Simulation summary

1. amorphous In-Ga-Zn oxide (In:Ga:Zn = 3:2:1), In atom (bonded to 6 O; 3.70 Å from the defect) at an O vacancy holding one H (charge +1; as H on metal; the missing O was bonded to 1 In, 1 Ga and 2 Zn; nearest metals Ga at 1.9 Å, Zn at 2.3 Å, In at 2.5 Å, Zn at 2.6 Å and Ga at 3.2 Å): r2SCAN meta-GGA (remark: such values missed their lab check, which had only other elements; a learned potential made the glass; includes a lasting rearrangement of the glass) ¹¹⁵In quadrupolar coupling constant C_Q 290 MHz, EFG asymmetry parameter η 0.38
2. amorphous phase of In-Ga-Zn-O with 1:2:1 cation stoichiometry, In atom (bonded to 4 O and 1 H; to 5 O without the defect; 2.26 Å from the defect) at an O vacancy holding one H (charge +1; as H on metal; the missing O was bonded to 2 In and 1 Ga; nearest metals Ga at 1.9 Å, In at 2.3 Å, In at 2.3 Å, Zn at 3.0 Å and In at 3.7 Å): r2SCAN meta-GGA (remark: such values missed their lab check, which had only other elements; a learned potential made the glass) ¹¹⁵In quadrupolar coupling constant C_Q -275 MHz, EFG asymmetry parameter η 0.25
3. amorphous In-Ga oxide (In:Ga = 2:1), In atom (bonded to 6 O; 3.44 Å from the defect) at an O vacancy holding one H (charge +1; as H on metal; the missing O was bonded to 4 In; nearest metals In at 2.0 Å, In at 2.2 Å, In at 2.3 Å, In at 2.6 Å and In at 3.6 Å): HSE06 on r²SCAN geometries (remark: such values missed their lab check, which had only other elements; a learned potential made the glass) ¹¹⁵In quadrupolar coupling constant C_Q -193 MHz
4. amorphous phase of In-Ga-Zn-O with 4:1:1 cation stoichiometry, In atom (bonded to 4 O; to 6 O without the defect; 2.99 Å from the defect) at interstitial H (charge -1; as a hydroxyl; nearest metals Zn at 2.5 Å, In at 2.5 Å, In at 2.7 Å, In at 2.8 Å and In at 3.0 Å): r2SCAN meta-GGA (remark: such values missed their lab check, which had only other elements; a learned potential made the glass; metals trap two of the electrons, and in HSE06 such forms are almost never as stable as charge +1; includes a lasting rearrangement of the glass) ¹¹⁵In quadrupolar coupling constant C_Q -325 MHz, EFG asymmetry parameter η 0.65
5. amorphous ternary oxide containing indium and zinc in a mole ratio of 1 to 2, In atom (bonded to 5 O; 3.79 Å from the defect) at an O vacancy holding one H (charge -1; as H on metal; the missing O was bonded to 2 In and 2 Zn; nearest metals Zn at 1.9 Å, In at 2.1 Å, Zn at 2.4 Å, In at 2.5 Å and Zn at 2.9 Å): r2SCAN meta-GGA (remark: such values missed their lab check, which had only other elements; a learned potential made the glass; it may ionize in a larger cell; metals trap two of the electrons, and in HSE06 such forms are almost never as stable as charge +1; includes a lasting rearrangement of the glass) ¹¹⁵In quadrupolar coupling constant C_Q 153 MHz, EFG asymmetry parameter η 0.17
6. amorphous ternary oxide containing indium and zinc in a mole ratio of 5 to 1, In atom (bonded to 6 O; 3.94 Å from the defect) at interstitial H (charge +1; as a hydroxyl; nearest metals In at 2.6 Å, In at 2.7 Å, In at 2.7 Å, In at 2.8 Å and In at 2.8 Å): LAK on r²SCAN geometries (remark: such values missed their lab check, which had only other elements; a learned potential made the glass) ¹¹⁵In quadrupolar coupling constant C_Q -238 MHz
7. amorphous ternary oxide containing indium and gallium in a mole ratio of 1 to 1, In atom (bonded to 5 O; 2.70 Å from the defect) at interstitial H (charge -1; as a hydroxyl; nearest metals Ga at 2.4 Å, In at 2.7 Å, In at 2.8 Å, Ga at 3.0 Å and Ga at 3.1 Å): r2SCAN meta-GGA (remark: such values missed their lab check, which had only other elements; a learned potential made the glass; it may ionize in a larger cell; metals trap two of the electrons, and in HSE06 such forms are almost never as stable as charge +1) ¹¹⁵In quadrupolar coupling constant C_Q 255 MHz, EFG asymmetry parameter η 0.81
8. amorphous phase of In-Ga-Zn-O with 2:1:2 cation stoichiometry, In atom (with a share of the trapped electrons; neighbours O at 2.07, 2.22, 2.27 and 2.46 Å; nearest metal In at 2.87 Å; 2.97 Å from the defect) at interstitial H (charge -1; as a hydroxyl; nearest metals Zn at 2.5 Å, In at 2.8 Å, In at 3.0 Å, In at 3.1 Å and Zn at 3.2 Å): LAK on r²SCAN geometries (remark: such values missed their lab check, which had only other elements; a learned potential made the glass; metals trap two of the electrons, and in HSE06 such forms are almost never as stable as charge +1) ¹¹⁵In quadrupolar coupling constant C_Q -333 MHz, EFG asymmetry parameter η 0.18
9. amorphous phase of In-Ga-Zn-O with 3:1:2 cation stoichiometry, In atom (bonded to 6 O; 3.62 Å from the defect) (the higher in coupling of 2 such) at interstitial H (charge -1; as H on metal; nearest metals Ga at 1.7 Å, In at 1.9 Å, In at 2.3 Å, Zn at 3.2 Å and Ga at 3.5 Å): HSE06 on r²SCAN geometries (remark: such values missed their lab check, which had only other elements; a learned potential made the glass; usually not the lowest form at this charge) ¹¹⁵In quadrupolar coupling constant C_Q -135 MHz
10. In2O3 with an amorphous structure, In atom (bonded to 5 O; 3.16 Å from the defect) at an O vacancy holding two H (charge +2; as one H on metal and a hydroxyl; the missing O was bonded to 4 In; nearest metals In at 2.1 Å, In at 2.1 Å, In at 2.4 Å, In at 2.6 Å and In at 3.5 Å): LAK on r²SCAN geometries (remark: such values missed their lab check, which had only other elements; a learned potential made the glass; the sign means little, as η is near 1) ¹¹⁵In quadrupolar coupling constant C_Q -186 MHz
11. amorphous In-Zn oxide (In:Zn = 2:1), In atom (bonded to 5 O; 3.75 Å from the defect) at an O vacancy holding one H (charge +1; as H on metal; the missing O was bonded to 3 In and 1 Zn; nearest metals In at 1.9 Å, In at 2.3 Å, In at 2.3 Å, Zn at 2.7 Å and In at 3.3 Å): r2SCAN meta-GGA (remark: such values missed their lab check, which had only other elements; a learned potential made the glass) ¹¹⁵In quadrupolar coupling constant C_Q 172 MHz, EFG asymmetry parameter η 0.37
12. amorphous ternary oxide containing indium and gallium in a mole ratio of 3 to 1, In atom (bonded to 6 O and 1 H; to 6 O without the defect; 2.07 Å from the defect) at an O vacancy holding two H (charge +2; as one H on metal and a hydroxyl; the missing O was bonded to 3 In and 1 Ga; nearest metals In at 2.1 Å, Ga at 2.2 Å, In at 2.2 Å, In at 2.5 Å and In at 3.4 Å): HSE06 on r²SCAN geometries (remark: such values missed their lab check, which had only other elements; a learned potential made the glass) ¹¹⁵In quadrupolar coupling constant C_Q -62 MHz
13. melt-quenched amorphous InGaZnO4 (quench rate 3 K/ps), In atom (bonded to 6 O; 2.72 Å from the defect) at interstitial H (charge -1; as a hydroxyl; nearest metals Zn at 2.5 Å, In at 2.6 Å, In at 2.7 Å, In at 2.7 Å and In at 2.7 Å): LAK on r²SCAN geometries (remark: such values missed their lab check, which had only other elements; a learned potential made the glass; metals trap two of the electrons, and in HSE06 such forms are almost never as stable as charge +1; includes a lasting rearrangement of the glass) ¹¹⁵In quadrupolar coupling constant C_Q -136 MHz
14. amorphous phase of In-Ga-Zn-O with 2:1:1 cation stoichiometry, In atom (bonded to 5 O and 1 H; to 6 O without the defect; 2.14 Å from the defect) at an O vacancy holding one H (charge +1; as H on metal; the missing O was bonded to 1 In and 2 Ga; nearest metals Ga at 1.7 Å, Ga at 2.2 Å, In at 2.3 Å, In at 3.0 Å and Zn at 3.4 Å): HSE06 on r²SCAN geometries (remark: such values missed their lab check, which had only other elements; a learned potential made the glass) ¹¹⁵In quadrupolar coupling constant C_Q -227 MHz
15. amorphous ternary oxide containing indium and zinc in a mole ratio of 1 to 5, In atom (bonded to 6 O; 3.84 Å from the defect) at interstitial H (charge +1; as a hydroxyl; nearest metals Zn at 2.4 Å, Zn at 2.4 Å, Zn at 2.5 Å, Zn at 2.6 Å and Zn at 2.7 Å): LAK on r²SCAN geometries (remark: such values missed their lab check, which had only other elements; a learned potential made the glass; includes a lasting rearrangement of the glass) ¹¹⁵In quadrupolar coupling constant C_Q 78 MHz
16. amorphous phase of In-Ga-Zn-O with 1:4:1 cation stoichiometry, In atom (bonded to 5 O and 1 H; to 6 O without the defect; 2.17 Å from the defect) at an O vacancy holding two H (charge 0; as two H on metals; the missing O was bonded to 1 In, 1 Ga and 2 Zn; nearest metals Zn at 1.9 Å, Zn at 2.0 Å, In at 2.2 Å, Ga at 2.3 Å and Ga at 3.6 Å): r2SCAN meta-GGA (remark: such values missed their lab check, which had only other elements; a learned potential made the glass; includes a lasting rearrangement of the glass) ¹¹⁵In quadrupolar coupling constant C_Q 337 MHz, EFG asymmetry parameter η 0.31